DFT results

Formula, Symmetry, Method, Result
rhombohedral LaCu2Ag, R-3m, r2SCAN, Cu quadrupolar coupling constant CQ (absolute value) 37.3 MHz; position of the highest-frequency peak in the copper NQR spectrum 18.7 MHz; principal component of the electric field gradient at the silver site 12.4 ×10²¹ V/m²; quadrupole asymmetry parameter for silver 0.00
Sc4Ru2CuGa, R-3m, r2SCAN, Ga quadrupolar coupling constant CQ (absolute value) 1.00 MHz; position of the highest-frequency peak in the gallium NQR spectrum 0.502 MHz
rhombohedral PaNI, R-3m, r2SCAN+rVV10, I quadrupolar coupling constant CQ (absolute value) 142 MHz; position of the highest-frequency peak in the iodine NQR spectrum 42.6 MHz
tetragonal RbLiSe, P4/nmm, r2SCAN+rVV10, Li quadrupolar coupling constant CQ (absolute value) 0.074 MHz; position of the highest-frequency peak in the lithium NQR spectrum 0.037 MHz; principal component of the electric field gradient at the selenium site 1.14 ×10²¹ V/m²; quadrupole asymmetry parameter for selenium 0.00
Ca(SeH)I, P63mc, r2SCAN+rVV10, I quadrupolar coupling constant CQ (absolute value) 69.5 MHz; position of the highest-frequency peak in the iodine NQR spectrum 20.8 MHz
MgIn14Bi, Amm2, r2SCAN, Bi quadrupolar coupling constant CQ (absolute value) 283 MHz; position of the highest-frequency peak in the bismuth NQR spectrum 47.2 MHz
laurionite-type Ba(OH)I, -, r2SCAN+rVV10, O quadrupolar coupling constant CQ (absolute value) 8.29 MHz; position of the highest-frequency peak in the oxygen NQR spectrum 2.49 MHz; principal component of the electric field gradient at the hydrogen site 4.52 ×10²¹ V/m²; quadrupole asymmetry parameter for hydrogen 0.00; H quadrupolar coupling constant CQ (absolute value) 0.312 MHz; position of the highest-frequency peak in the hydrogen NQR spectrum 0.235 MHz
SrGa2Te2Se2, Cccm, r2SCAN+rVV10, Ga quadrupolar coupling constant CQ (absolute value) 8.03 MHz; position of the highest-frequency peak in the gallium NQR spectrum 4.04 MHz; principal component of the electric field gradient at the tellurium site -34.7 ×10²¹ V/m²; quadrupole asymmetry parameter for tellurium 0.61; principal component of the electric field gradient at the selenium site -21.5 ×10²¹ V/m²; quadrupole asymmetry parameter for selenium 0.38
tetragonal SrGd2PdO5, P4/mbm, r2SCAN, Gd quadrupolar coupling constant CQ (absolute value) 256 MHz; position of the highest-frequency peak in the gadolinium NQR spectrum 135 MHz
trigonal Fr3IBr2, P-3m1, r2SCAN+rVV10, Br quadrupolar coupling constant CQ (absolute value) 3.64 MHz; position of the highest-frequency peak in the bromine NQR spectrum 1.82 MHz
tetragonal CuGa3As2Te2, P-4m2, r2SCAN+rVV10, As quadrupolar coupling constant CQ (absolute value) 10.6 MHz; position of the highest-frequency peak in the arsenic NQR spectrum 5.54 MHz; principal component of the electric field gradient at the tellurium site -31.7 ×10²¹ V/m²; quadrupole asymmetry parameter for tellurium 0.42
tetragonal NiRh2Cu, I-4m2, r2SCAN, Cu quadrupolar coupling constant CQ (absolute value) 7.91 MHz; position of the highest-frequency peak in the copper NQR spectrum 3.95 MHz
tetragonal NiIrZn2, P4/mmm, r2SCAN, Zn quadrupolar coupling constant CQ (absolute value) 13.4 MHz; position of the highest-frequency peak in the zinc NQR spectrum 3.77 MHz
trigonal Hg3MnO2F6, P-3m1, r2SCAN+U+rVV10, O quadrupolar coupling constant CQ (absolute value) 6.50 MHz; position of the highest-frequency peak in the oxygen NQR spectrum 1.95 MHz; principal component of the electric field gradient at the fluorine site 14.0 ×10²¹ V/m²; quadrupole asymmetry parameter for fluorine 0.21
CaPdAl2, Cmcm, r2SCAN, Pd quadrupolar coupling constant CQ (absolute value) 126 MHz; position of the highest-frequency peak in the palladium NQR spectrum 36.9 MHz; principal component of the electric field gradient at the aluminum site 2.38 ×10²¹ V/m²; quadrupole asymmetry parameter for aluminum 0.17; Al quadrupolar coupling constant CQ (absolute value) 8.45 MHz; position of the highest-frequency peak in the aluminum NQR spectrum 2.52 MHz
trigonal CaAlTeO6, P-31c, r2SCAN, Al quadrupolar coupling constant CQ (absolute value) 2.44 MHz; position of the highest-frequency peak in the aluminum NQR spectrum 0.733 MHz; principal component of the electric field gradient at the tellurium site 3.39 ×10²¹ V/m²; quadrupole asymmetry parameter for tellurium 0.00; principal component of the electric field gradient at the oxygen site 8.35 ×10²¹ V/m²; quadrupole asymmetry parameter for oxygen 0.44
HfZnAl4, Cmmm, r2SCAN, Zn quadrupolar coupling constant CQ (absolute value) 16.9 MHz; position of the highest-frequency peak in the zinc NQR spectrum 5.04 MHz
La2(C4O4)(SO4)2·4H2O, P21/c, r2SCAN+rVV10, S quadrupolar coupling constant CQ (absolute value) 2.45 MHz; position of the highest-frequency peak in the sulfur NQR spectrum 1.23 MHz
hexagonal Zr3Ni2RhAl3, P-62m, r2SCAN, Al quadrupolar coupling constant CQ (absolute value) 0.621 MHz; position of the highest-frequency peak in the aluminum NQR spectrum 0.165 MHz
hexagonal TiNbSnB, P-6m2, r2SCAN, Nb quadrupolar coupling constant CQ (absolute value) 29.3 MHz; position of the highest-frequency peak in the niobium NQR spectrum 4.88 MHz; principal component of the electric field gradient at the boron site -0.03 ×10²¹ V/m²
monoclinic Ca2Mn2Si2C, C2/m, r2SCAN, Mn quadrupolar coupling constant CQ (absolute value) 16.2 MHz; position of the highest-frequency peak in the manganese NQR spectrum 4.68 MHz; principal component of the electric field gradient at the silicon site 3.58 ×10²¹ V/m²; quadrupole asymmetry parameter for silicon 0.15; principal component of the electric field gradient at the carbon site -3.59 ×10²¹ V/m²; quadrupole asymmetry parameter for carbon 0.28
Li2BeGeO4, I-4, r2SCAN, Ge quadrupolar coupling constant CQ (absolute value) 3.41 MHz; position of the highest-frequency peak in the germanium NQR spectrum 0.569 MHz; principal component of the electric field gradient at the oxygen site 8.82 ×10²¹ V/m²; quadrupole asymmetry parameter for oxygen 0.33; O quadrupolar coupling constant CQ (absolute value) 5.46 MHz; position of the highest-frequency peak in the oxygen NQR spectrum 1.60 MHz
triclinic La2ZnMoO6, P-1, r2SCAN+U, Zn quadrupolar coupling constant CQ (absolute value) 8.03 MHz; position of the highest-frequency peak in the zinc NQR spectrum 2.14 MHz; principal component of the electric field gradient at the molybdenum site -9.89 ×10²¹ V/m²; quadrupole asymmetry parameter for molybdenum 0.14; Mo quadrupolar coupling constant CQ (absolute value) 5.26 MHz; position of the highest-frequency peak in the molybdenum NQR spectrum 1.57 MHz
Sc2Pd4CuSn, R-3m, r2SCAN, Cu quadrupolar coupling constant CQ (absolute value) 3.49 MHz; position of the highest-frequency peak in the copper NQR spectrum 1.75 MHz; principal component of the electric field gradient at the tin site -0.45 ×10²¹ V/m²; quadrupole asymmetry parameter for tin 0.00